NbPt2Se4Te2 in C2/m by DFT-PBEsol => E_f -0.33 eV/atom